First-principles data

Compound & Space group & Case & Theory & Result \\
\hline
gadolinium nitride & Fm$\bar{3}$m & single oxygen impurity atom & r2SCAN meta-GGA & E$_{sol}$(O_N) -7.10 eV; heat of solution of oxygen on the nitrogen sublattice at the solubility limit -0.33 eV; volume change per O atom substituting for N -1.6 Å3 \\
TaPd$_{12}$Tl$_3$ & P4/mmm & - & r2SCAN meta-GGA & G-modulus 55 GPa; Young's modulus E 149 GPa \\
WNiP$_8$ & P$\bar{3}$1c & - & r2SCAN meta-GGA & mean atomic volume 14.7 Å^3/atom \\
Zn$_7$In$_5$N$_8$ & P3m1 & - & HSE06 hybrid DFT & computed E$_g$ (direct) 0.34 eV \\
Mg22SnTe24 & Amm2 & - & r²SCAN+rVV10 & G-modulus 13 GPa; Young's modulus E 34 GPa \\
CsPmO$_2$ & P6$_3$/mmc & - & r2SCAN meta-GGA & mean atomic volume 19.8 Å^3/atom \\
RbNi$_{12}$CuZn$_9$Sb$_2$ & P4mm & - & r2SCAN meta-GGA & equilibrium crystal shape (ECS) elongation 1; flatness of the crystal's equilibrium form 4.49; area fraction of the dominant facet family in the Wulff shape 69 %; weighted surface energy γ̄ (Wulff shape) 0.66 J/m^2; formation energy E$_f$ of 5 nm NPs -0.125 eV/atom; ECS sphericity 0.65 \\
Ge$_{31}$NbTe$_8$Se$_{24}$ & R3m & - & r²SCAN+rVV10 & site magnetic moment (max.) 1.81 μ_B; μ_0M_s 0.00 T; min(E$_{non}$-FM) − E$_{FM}$ -3 meV per magnetic atom \\
Pd$_{15}$B$_2$ & P3 & - & r2SCAN meta-GGA & mean atomic volume 14.2 Å^3/atom \\
Hf$_3$Hg$_2$B$_4$ & P$\bar{3}$m1 & - & r2SCAN meta-GGA & magnetic moment 0.00 Bohr magnetons per atom \\
Mg4Ru7Ge6 & Im-3m & - & r2SCAN meta-GGA & D$_{calc}$ 7.78 g cm⁻³; energy above the lowest-energy combination of other phases 143 meV/atom; cohesive energy per atom 4.55 eV/atom; total DOS at the Fermi energy 0.76 per eV per atom \\
ZrWGe$_4$ & P6$_4$22 & - & r2SCAN meta-GGA & D$_{calc}$ 9.54 g cm⁻³; energy above the lowest-energy combination of other phases 159 meV/atom; cohesive energy per atom 5.02 eV/atom; total DOS at the Fermi energy 0.42 per eV per atom \\
Co$_3$CuGa$_4$ & P4/mmm & (001) face & r2SCAN meta-GGA & r2SCAN molecular adsorption energy of H$_2$ -0.19 eV \\
MgRuGa$_2$ & Fm$\bar{3}$m & - & HSE06 hybrid DFT & computed energy gap 0.00 eV \\
Be2SeS & I-42d & - & HSE06+D3 & computed E$_g$ (direct) 3.58 eV; computed band gap with SOC 3.49 eV; D$_{calc}$ 3.57 g cm⁻³; energy above the lowest-energy combination of other phases 9 meV/atom \\
K$_2$Zn$_2$GaBi$_3$ & Cmcm & - & r²SCAN+rVV10 & mean atomic volume 37.0 Å^3/atom \\
magnesium hexafluorozirconate & P312 & - & HSE06 hybrid DFT & computed E$_g$ (direct) 9.22 eV \\
NaCaAu$_2$As$_2$ & P$\bar{3}$m1 & - & r2SCAN meta-GGA & heat of formation -0.69 eV/atom \\
gallium tantalate & Pbcn & F interstitial & r²SCAN, against HSE06's band edges & donor ionization energy ΔE$_D$ from the conduction band edge 2.24 eV; defect acceptor level above the valence band edge 2.39 eV; deepest defect level measured from the nearest band edge 2.24 eV \\
RbScAl4CTeSe5 & Cm & - & r²SCAN+rVV10 & magnetic moment 0.00 Bohr magnetons per atom \\
K$_4$Cu$_2$Te$_2$S & C2/c & (11$\bar{1}$) face & r2SCAN meta-GGA & surface energy per unit area 0.15 J/m^2 \\
aluminum arsenate & P2/c & Zr dopant on an Al site & r²SCAN+rVV10, against HSE06's band edges & donor ionization energy ΔE$_D$ from the conduction band edge 0.96 eV; deepest defect level measured from the nearest band edge 0.96 eV \\
PbTi8Si15O48 & P1 & - & r²SCANh & D$_{calc}$ 3.49 g cm⁻³; energy above the lowest-energy combination of other phases 51 meV/atom \\
Nd$_2$LuPt$_2$ & R$\bar{3}$ & - & r2SCAN meta-GGA & G-modulus 16 GPa; Young's modulus E 45 GPa \\
Sc2HfTaOs4 & R-3m & (01-18) surface & r2SCAN meta-GGA & surface energy per unit area 2.83 J/m^2 \\
Hf$_3$TiPo$_2$ & Pmma & - & r²SCAN+D4 & G-modulus 29 GPa; Young's modulus E 71 GPa \\
Cd6ZnSb2Te4 & C2/c & (106) surface & r²SCAN+rVV10 & surface energy per unit area 0.39 J/m^2 \\
CaBi$_2$O$_6$ & P$\bar{3}$1m & - & r2SCAN meta-GGA & mean atomic volume 14.7 Å^3/atom \\
Li2Ge3Te2O13 & P-3 & - & HSE06 hybrid DFT & computed E$_g$ (direct) 3.92 eV; computed band gap with SOC 3.87 eV \\
Ti7CuC6N2 & Fm-3m & - & r2SCAN meta-GGA & mean atomic volume 9.9 Å^3/atom \\
NaMg2GaTe4 & Pmn21 & - & an optimally tuned hybrid (PBE-based, with a spin-orbit correction) & computed energy difference ΔE$_g$ between the smallest direct and fundamental band gaps using the optimally tuned (OT) hybrid 0.12 eV \\
CsBa7Ir12O36(O2) & R3 & - & r2SCAN meta-GGA & site magnetic moment (max.) 0.47 μ_B; μ_0M_s 0.00 T; magnitude of the spin polarization at the Fermi level 0.00 % \\